monoclinic ScGaNb2O8 in P2, No. 3; r2SCAN; net moment 0.0 μB per atom